LDA run on monoclinic MnFe3 (C2/m, no. 12), (010) surface, 7.2 Å film (remark: doubtful) finished: nearest-neighbor distance averaged over all atoms = 2.257 angstrom, film thickness measured between the outermost atomic centers = 5.743 angstrom, separation of the closest pair of atoms = 2.197 angstrom
PBEsol run on alpha-TeO2, (001) surface, 5.6 Å film finished: nearest-neighbor distance averaged over all atoms = 1.891 angstrom, film thickness measured between the outermost atomic centers = 4.070 angstrom, separation of the closest pair of atoms = 1.830 angstrom
PBEsol run on hexagonal Al2CO (P-6m2, no. 187), (11-20) surface, 6.9 Å film finished: nearest-neighbor distance averaged over all atoms = 1.925 angstrom, film thickness measured between the outermost atomic centers = 5.573 angstrom, separation of the closest pair of atoms = 1.879 angstrom
r2SCAN run on cubic InAs (Pa-3, no. 205), (001) surface, 3.8 Å film finished: nearest-neighbor distance averaged over all atoms = 2.594 angstrom, film thickness measured between the outermost atomic centers = 2.458 angstrom, separation of the closest pair of atoms = 2.594 angstrom
PBEsol run on orthorhombic ZrO2 (Pnma, no. 62), (010) surface, 8.0 Å film finished: nearest-neighbor distance averaged over all atoms = 1.949 angstrom, film thickness measured between the outermost atomic centers = 6.418 angstrom, separation of the closest pair of atoms = 1.932 angstrom
PBEsol run on orthorhombic TiNbGe2 (Cmmm, no. 65), (010) surface, 9.4 Å film finished: nearest-neighbor distance averaged over all atoms = 2.607 angstrom, film thickness measured between the outermost atomic centers = 7.026 angstrom, separation of the closest pair of atoms = 2.589 angstrom
PBEsol run on rhombohedral LiCdO2 (R-3m, no. 166), (11-20) surface, 9.6 Å film finished: nearest-neighbor distance averaged over all atoms = 2.062 angstrom, film thickness measured between the outermost atomic centers = 8.040 angstrom, separation of the closest pair of atoms = 1.892 angstrom
r2SCAN run on half-Heusler ScNiSb (F-43m, no. 216), (110) surface, 4.3 Å film finished: nearest-neighbor distance averaged over all atoms = 2.429 angstrom, film thickness measured between the outermost atomic centers = 2.407 angstrom, separation of the closest pair of atoms = 2.334 angstrom
PBEsol run on cubic K (Im-3m, no. 229), (001) surface, 13.0 Å film (remark: doubtful) finished: nearest-neighbor distance averaged over all atoms = 4.491 angstrom, film thickness measured between the outermost atomic centers = 10.45 angstrom, separation of the closest pair of atoms = 4.477 angstrom
PBE run on Ge4Te3Se, nanosheet finished: nearest-neighbor distance averaged over all atoms = 2.657 angstrom, out-of-plane distance between the outermost atoms = 3.082 angstrom, length of lattice vector a = 8.363 angstrom, unit-cell parameter b = 8.708 angstrom, average nearest-neighbor distance around Se (CN = 3) = 2.607 angstrom, average nearest-neighbor distance around Te (CN = 3) = 2.835 angstrom
PBE+D3(BJ) run on monoclinic TaWSe4 (C2/m, no. 12), nanosheet, 2 layers finished: nearest-neighbor distance averaged over all atoms = 2.553 angstrom, out-of-plane distance between the outermost atoms = 9.751 angstrom, average interlayer spacing = 6.324 angstrom
PBEsol run on monoclinic W3GeSi5 (C2, no. 5), (001) surface, 19.9 Å film finished: nearest-neighbor distance averaged over all atoms = 2.521 angstrom, film thickness measured between the outermost atomic centers = 17.93 angstrom, separation of the closest pair of atoms = 2.426 angstrom
r2SCAN run on tetragonal BaCdAsF (P4/nmm, no. 129), (100) surface, 4.4 Å film finished: nearest-neighbor distance averaged over all atoms = 2.587 angstrom, separation of the closest pair of atoms = 2.530 angstrom
PBEsol run on 4H hexagonal Ag, (0001) surface, 16.3 Å film finished: nearest-neighbor distance averaged over all atoms = 2.860 angstrom, film thickness measured between the outermost atomic centers = 13.99 angstrom, separation of the closest pair of atoms = 2.858 angstrom
PBE run on CrB-type YSi (Cmcm, no. 63), (100) surface, 6.4 Å film finished: nearest-neighbor distance averaged over all atoms = 2.686 angstrom, film thickness measured between the outermost atomic centers = 4.273 angstrom, separation of the closest pair of atoms = 2.409 angstrom
r2SCAN run on monoclinic Pd2Au3Ag (C2/m, no. 12), (100) surface, 6.9 Å film finished: nearest-neighbor distance averaged over all atoms = 2.820 angstrom, film thickness measured between the outermost atomic centers = 4.803 angstrom, separation of the closest pair of atoms = 2.783 angstrom
PBE run on orthorhombic In3Al2As2Sb3 (Imm2, no. 44), (100) surface, 4.4 Å film finished: nearest-neighbor distance averaged over all atoms = 2.624 angstrom, film thickness measured between the outermost atomic centers = 3.239 angstrom, separation of the closest pair of atoms = 2.419 angstrom
r2SCAN run on orthorhombic Li2SiO3 (Cmc2_1, no. 36), (110) surface, 9.2 Å film finished: nearest-neighbor distance averaged over all atoms = 1.685 angstrom, film thickness measured between the outermost atomic centers = 7.944 angstrom, separation of the closest pair of atoms = 1.559 angstrom
PBEsol run on hexagonal BaCl2, (10-10) surface, 6.9 Å film finished: nearest-neighbor distance averaged over all atoms = 2.972 angstrom, film thickness measured between the outermost atomic centers = 6.842 angstrom, separation of the closest pair of atoms = 2.893 angstrom
PBEsol run on cubic Mn3Ga (Fm-3m, no. 225), (110) surface, 4.0 Å film (remark: not the ground state; doubtful) finished: nearest-neighbor distance averaged over all atoms = 2.311 angstrom, film thickness measured between the outermost atomic centers = 2.847 angstrom, separation of the closest pair of atoms = 2.238 angstrom
PBEsol run on monoclinic Hf2CoNi3Si4 (Cm, no. 8), (010) surface, 3.7 Å film (remark: doubtful: the cells may differ in a second way, such as a distortion that only some of them made, so their differences needn't come from the stated change) finished: nearest-neighbor distance averaged over all atoms = 2.283 angstrom, film thickness measured between the outermost atomic centers = 3.006 angstrom, separation of the closest pair of atoms = 2.186 angstrom
PBEsol run on tetragonal Pt3Al (I4/mcm, no. 140), (101) surface, 6.7 Å film finished: nearest-neighbor distance averaged over all atoms = 2.681 angstrom, film thickness measured between the outermost atomic centers = 4.426 angstrom, separation of the closest pair of atoms = 2.672 angstrom
PBEsol run on monoclinic W2MoSi6 (C2/m, no. 12), (100) surface, 5.9 Å film finished: nearest-neighbor distance averaged over all atoms = 2.428 angstrom, film thickness measured between the outermost atomic centers = 5.401 angstrom, separation of the closest pair of atoms = 2.335 angstrom
PBE run on tetragonal ZrTi3VN5 (I4mm, no. 107), (110) surface, 6.5 Å film finished: nearest-neighbor distance averaged over all atoms = 2.049 angstrom, film thickness measured between the outermost atomic centers = 4.630 angstrom, separation of the closest pair of atoms = 1.902 angstrom
PBE run on monoclinic Ni2GeSi (P2_1/m, no. 11), (010) surface, 5.1 Å film finished: nearest-neighbor distance averaged over all atoms = 2.279 angstrom, film thickness measured between the outermost atomic centers = 3.438 angstrom, separation of the closest pair of atoms = 2.248 angstrom
PBE run on Mo, (111) surface slab, about 13 Å thick, with In for the outermost Mo finished: nearest-neighbor distance averaged over all atoms = 2.669 angstrom, out-of-plane distance between the outermost atoms = 12.27 angstrom, nearest-neighbour distance from a substitution site to the rest of the slab = 2.896 angstrom
PBEsol run on face-centered cubic Ru, (001) surface, 9.4 Å film finished: nearest-neighbor distance averaged over all atoms = 2.609 angstrom, film thickness measured between the outermost atomic centers = 7.379 angstrom, separation of the closest pair of atoms = 2.595 angstrom
PBEsol run on LiGaS2 (R3m) (remark: doubtful) finished: nearest-neighbor distance averaged over all atoms = 2.262 angstrom
PBEsol run on BeHg2Zn (P21), (001) surface, 18.8 Å film finished: nearest-neighbor distance averaged over all atoms = 2.387 angstrom, film thickness measured between the outermost atomic centers = 19.00 angstrom, separation of the closest pair of atoms = 2.330 angstrom
PBEsol run on orthorhombic Nb2WVO8 (Cmm2, no. 35), (010) surface, 6.8 Å film (remark: not the ground state) finished: nearest-neighbor distance averaged over all atoms = 1.920 angstrom, film thickness measured between the outermost atomic centers = 6.810 angstrom, separation of the closest pair of atoms = 1.842 angstrom
r2SCAN run on monoclinic NiCoB2 (P2_1/m, no. 11), (001) surface, 5.3 Å film finished: nearest-neighbor distance averaged over all atoms = 1.887 angstrom, film thickness measured between the outermost atomic centers = 4.131 angstrom, separation of the closest pair of atoms = 1.784 angstrom
PBEsol run on PdNiSi2 (Pmn21), (100) surface, 6.8 Å film finished: nearest-neighbor distance averaged over all atoms = 2.282 angstrom, film thickness measured between the outermost atomic centers = 4.988 angstrom, separation of the closest pair of atoms = 2.210 angstrom